Simulation summary

Sr2Ca2Au3 (space group R-3m) by DFT-r2SCAN => unscreened plasma frequency 3.27 eV, root-mean-square Fermi velocity 3.86 ×10⁵ m/s, ρ·λ 20.3 ×10⁻¹⁶ Ω m², ħω_p,min 3.24 eV, Drude plasma energy (maximum over directions) 3.34 eV, resistivity–mean free path product along the best axis 19.0 ×10⁻¹⁶ Ω m²
Hf4SnAsN2 (space group P-6m2) by DFT-r2SCAN => unscreened plasma frequency 4.63 eV, root-mean-square Fermi velocity 7.06 ×10⁵ m/s, ρ·λ 16.8 ×10⁻¹⁶ Ω m², ħω_p,min 2.80 eV, Drude plasma energy (maximum over directions) 5.32 eV, resistivity–mean free path product along the best axis 12.8 ×10⁻¹⁶ Ω m²
Ba2Rh4Sn3Sb (space group P-4m2) by DFT-r2SCAN => unscreened plasma frequency 3.24 eV, root-mean-square Fermi velocity 3.85 ×10⁵ m/s, ρ·λ 20.3 ×10⁻¹⁶ Ω m², ħω_p,min 1.48 eV, Drude plasma energy (maximum over directions) 3.83 eV, resistivity–mean free path product along the best axis 14.6 ×10⁻¹⁶ Ω m²
W2Ru5GaB2 (space group P4/mbm) by DFT-r2SCAN => unscreened plasma frequency 3.31 eV, root-mean-square Fermi velocity 4.76 ×10⁵ m/s, ρ·λ 23.1 ×10⁻¹⁶ Ω m², ħω_p,min 1.23 eV, Drude plasma energy (maximum over directions) 5.46 eV, resistivity–mean free path product along the best axis 8.99 ×10⁻¹⁶ Ω m²
La2AuAl6Ge4 (space group R-3m) by DFT-r2SCAN => unscreened plasma frequency 3.53 eV, root-mean-square Fermi velocity 6.31 ×10⁵ m/s, ρ·λ 25.9 ×10⁻¹⁶ Ω m², ħω_p,min 1.46 eV, Drude plasma energy (maximum over directions) 4.20 eV, resistivity–mean free path product along the best axis 18.4 ×10⁻¹⁶ Ω m²
Sc6Ge5 (space group Ibam) by DFT-r2SCAN => unscreened plasma frequency 1.65 eV, root-mean-square Fermi velocity 2.02 ×10⁵ m/s, ρ·λ 41.3 ×10⁻¹⁶ Ω m², ħω_p,min 1.47 eV, Drude plasma energy (maximum over directions) 1.78 eV, resistivity–mean free path product along the best axis 38.6 ×10⁻¹⁶ Ω m²
Co2SeS (space group P2) by r²SCAN+rVV10 => unscreened plasma frequency 1.86 eV, root-mean-square Fermi velocity 2.25 ×10⁵ m/s, ρ·λ 32.9 ×10⁻¹⁶ Ω m², ħω_p,min 1.35 eV, Drude plasma energy (maximum over directions) 2.21 eV, resistivity–mean free path product along the best axis 23.6 ×10⁻¹⁶ Ω m²
VPd5Au2 (space group Pbam) by DFT-r2SCAN => unscreened plasma frequency 3.59 eV, root-mean-square Fermi velocity 3.92 ×10⁵ m/s, ρ·λ 17.5 ×10⁻¹⁶ Ω m², ħω_p,min 3.09 eV, Drude plasma energy (maximum over directions) 4.30 eV, resistivity–mean free path product along the best axis 13.3 ×10⁻¹⁶ Ω m²
VMoAs4 (space group Cm) by DFT-r2SCAN => unscreened plasma frequency 2.42 eV, root-mean-square Fermi velocity 3.74 ×10⁵ m/s, ρ·λ 32.9 ×10⁻¹⁶ Ω m², ħω_p,min 1.85 eV, Drude plasma energy (maximum over directions) 3.16 eV, resistivity–mean free path product along the best axis 21.0 ×10⁻¹⁶ Ω m²
ScPt5Zn4 (space group P4/mmm) by DFT-r2SCAN => unscreened plasma frequency 4.96 eV, root-mean-square Fermi velocity 6.75 ×10⁵ m/s, ρ·λ 15.4 ×10⁻¹⁶ Ω m², ħω_p,min 4.57 eV, Drude plasma energy (maximum over directions) 5.15 eV, resistivity–mean free path product along the best axis 13.8 ×10⁻¹⁶ Ω m²
Gd5Pt3 (space group P63/mcm) by DFT-r2SCAN => unscreened plasma frequency 2.22 eV, root-mean-square Fermi velocity 2.40 ×10⁵ m/s, ρ·λ 27.5 ×10⁻¹⁶ Ω m², ħω_p,min 2.00 eV, Drude plasma energy (maximum over directions) 2.60 eV, resistivity–mean free path product along the best axis 20.3 ×10⁻¹⁶ Ω m²
Hf2As2TeS (space group Imm2) by DFT-r2SCAN => unscreened plasma frequency 0.81 eV, root-mean-square Fermi velocity 2.78 ×10⁵ m/s, ρ·λ 242 ×10⁻¹⁶ Ω m², ħω_p,min 0.56 eV, Drude plasma energy (maximum over directions) 1.15 eV, resistivity–mean free path product along the best axis 139 ×10⁻¹⁶ Ω m²